Simulation summary

Q: What does r2SCAN meta-GGA give for the trigonal MoTa₆N₇(11-21) surface (P3₁, No. 144)?
A: The E_surf is 3.07 J/m^2.